According to r2SCAN, the (010) surface of Mg2In3Sn3 [Pmmm] (ending in In3Sn over Mg2Sn2) has an E_vac − EF of 4.1 eV.
At the r2SCAN with HSE06 band edges level, Zr on Sb's site in Sb2(SO4)3 [P21/c] (site 4e at 0.12 0.2 0.44, in the growth that favours it most) shows a formation energy for EF in the middle of the band gap of 1.29 eV.